## the reaction cyclo[C(C(CH2)(CH3))CH(O)CHC(CH2)CHCH]* + O* → cyclo[C(C(CH2)2)CH(O)CHC(CH2)CHCH]* + OH* on Ru(0001)
rev-vdW-DF2 results
remark: this method missed its lab check
E_a relative to separately adsorbed reactants: 1.13 eV

## Langmuir–Hinshelwood step Al(CH₃)₂* + MoOCl₃* → Al(CH₃)₂Cl* + MoOCl₂* on Mo(110)
r2SCAN+rVV10//rev-vdW-DF2 results
remark: the same calculation in rev-vdW-DF2 missed its lab check; further bonds break past the saddle
E_a relative to separately adsorbed reactants: 0.20 eV